According to r²SCAN, an In atom (neighbours O at 2.05, 2.11, 2.14, 2.16 and 2.48 Å; nearest metal Ga at 3.05 Å; 6.65 Å from the defect) at an O vacancy holding one H (charge 0; as H on metal; the missing O was bonded to 1 In, 1 Ga and 1 Zn; nearest metals Zn at 1.9 Å, In at 2.3 Å, Ga at 3.2 Å, In at 3.7 Å and In at 3.8 Å) in low-density amorphous InGaZnO₄ (5.24 g/cm³) (remark: not checked against measurements; a learned potential made the glass; it may ionize in a larger cell; this method's Ga and In couplings were 30 to 70% too small in two measured radicals; the isotropic part lacks core polarization; this form is never the stable one in HSE06) has a ¹¹⁵In Fermi contact hyperfine coupling of 604 MHz, a principal ¹¹⁵In hyperfine coupling constant of least magnitude of 601 MHz, a ¹¹⁵In HFCC (intermediate-magnitude principal component) of 602 MHz and a principal ¹¹⁵In hyperfine coupling constant of greatest magnitude of 608 MHz.